Calculated properties

| crystal | space group | method | remark | result |
|---|---|---|---|---|
| SrNiAl4 | Pmma | r²SCAN | - | V/N 19 A^3/atom |
| Na3Mn2ZrSe6 | C2/m | r²SCAN | - | ⟨q_Bader⟩(Na) 0.85 e; ⟨q_Bader⟩(Mn) 1.22 e; ⟨q_Bader⟩(Zr) 2.10 e; ⟨q_Bader⟩(Se) -1.18 e |
| TaAgAu | P4/nmm | r²SCAN | - | V/N 17 A^3/atom |
| Ba3Ce2UP6 | C2/m | r2SCAN+rVV10 | - | ⟨q_Bader⟩(Ba) 1.33 e; ⟨q_Bader⟩(Ce) 1.73 e; ⟨q_Bader⟩(U) 1.86 e; ⟨q_Bader⟩(P) -1.55 e |
| DyPt3B | P4mm | r²SCAN | metallic, and in good metals electrons carry most of the heat | K/μ 3.16; speed of sound (longitudinal) 4.19 km s⁻¹; transverse speed of sound 1.98 km s⁻¹; average acoustic velocity 2.23 km s⁻¹; Debye characteristic temperature 264 K; minimum lattice thermal conductivity κ_min 0.72 W/mK |
| MnAlO(PO4) | P21/c | r2SCAN+U | - | spacing between the uppermost valence band and the next one of like spin 0.35 eV |
| Hf | R-3m | r²SCAN | - | N(EF) 0.87 per eV per atom |
| V6WRu | Amm2 | r²SCAN | - | free-carrier plasma frequency 5.50 eV; Fermi velocity vF (rms) 3.93 ×10⁵ m/s; ρ0λ product 7.28 ×10⁻¹⁶ Ω m²; lowest free-carrier plasma energy 4.99 eV; maximum Drude plasma frequency 6.30 eV; resistivity × MFP along the best axis 5.83 ×10⁻¹⁶ Ω m² |
| Sr2Rh3Cu | R-3m | r²SCAN | - | Sr 4d contribution to N(EF) in states per eV per Sr atom 0.12; Rh 4d contribution to N(EF) in states per eV per Rh atom 0.98; Cu 3d contribution to N(EF) in states per eV per Cu atom 0.12 |
| Rh2Pt9Au | P4/mmm | r²SCAN | - | Rh atomic magnetic moment μ(Rh) 1.23 μ_B; Au atomic magnetic moment μ(Au) 0.09 μ_B |
| Na2InCrO4 | P2/m | r2SCAN+U | - | average chromium spin moment with its induced spin polarisation included 3 μ_B |
| Cs2Sr3Cl8 | C2/m | r2SCAN+rVV10 | - | E_form -2.7 eV per atom |
| C10H6O2N2F6 | P-1 | r2SCAN+rVV10 | - | energy above hull (E_hull) 213 meV/atom; E_coh 5.04 eV per atom; crystal density 2.00 g/cm3 |
| Ba3ZrV2O9 | C2 | r2SCAN+U | - | average vanadium spin moment with its induced spin polarisation included 1 μ_B |
| Pd6ZnSi | I4/mmm | r²SCAN | - | interband imaginary permittivity ε″ at 3 eV 10; interband imaginary permittivity ε″ at 5 eV 5.2 |
| Sc6WSb2 | P-62m | r²SCAN | - | average Bader volume of Sc 13.4 Å³; average Bader volume of W 46.1 Å³; average Bader volume of Sb 40.0 Å³ |
| LiUCl5 | C2/c | r2SCAN+U | - | E_form -2.1 eV per atom |
| BaAuAs | P6_3/mmc | r2SCAN+rVV10 | - | total solar absorptance of an opaque surface 61 %; visible transmittance T_vis at a film thickness of 10 nm 26 %; spectral extent of optical hyperbolicity 0.00 eV; mean imaginary dielectric constant ε₂ due to interband transitions at wavelengths of 800 to 2500 nm 9.0 |
| La8CoNi2Ru | P2/m | r²SCAN | - | Ni 3d PDOS per atom integrated over occupied states 8.8; DOS-weighted average of E − EF over occupied Ni 3d states -2.28 eV; Ru 4d PDOS per atom integrated over occupied states 7.4; DOS-weighted average of E − EF over occupied Ru 4d states -2.16 eV |
| La2MgMnSe5 | Cmc21 | r²SCAN | - | E_form -1.8 eV per atom |
| Y4SiAsS2 | P2/m | r²SCAN | - | interband imaginary permittivity ε″ at 0.5 eV 1.7; interband imaginary permittivity ε″ at 0.75 eV 1.1; interband imaginary permittivity ε″ at 1 eV 2.2; interband imaginary permittivity ε″ at 1.25 eV 3.8; interband imaginary permittivity ε″ at 1.5 eV 6.9; interband imaginary permittivity ε″ at 2 eV 7.8 |
| Sr2Si2Se5 | P2_1/c | r2SCAN+rVV10 | - | K0 38 GPa |
| C13H11CuN3O2S | P-1 | r2SCAN+rVV10 | - | energy above hull (E_hull) 207 meV/atom; E_coh 5.08 eV per atom; crystal density 1.82 g/cm3 |
| MnMoF5 | C2/c | r2SCAN+U | elastically unstable | stiffness coefficient c46 5.6 GPa |